With r²SCAN, we obtain for cubic Bi<sub>4</sub>PtPd<sub>3</sub>Gd<sub>4</sub> (No. 215) a density of states within about 0.4 eV of the Fermi level of 0.063 states/eV per atom, a spin polarisation near the Fermi level of 5.50 % and a largest spin moment on one atom of 7.080 μB.

With HISS, we obtain for YLuZrP3 (Cmcm) a density of states within about 0.4 eV of the Fermi level of 0.209 states/eV per atom and an energy of mixing from Y2ZrP3 and Lu2ZrP3 in the I4/mmm structure of 2.799 meV/atom.